First-principles data

crystal, case, theory, remark, "binding energy, positive = bound, referenced to 2 separate H interstitial atoms 5.5 Å into the amorphous InGa₃Zn₂O₈, at EF = EV(a-InGa₃Zn₂O₈) [eV]"
V_Ga + 2H complex near the amorphous Al₂O₃/amorphous InGa₃Zn₂O₈ interface, "in the amorphous InGa₃Zn₂O₈, 2.2 Å away from interface 1", DFT-HSE06, one site in one model; not checked against measurements, -0.99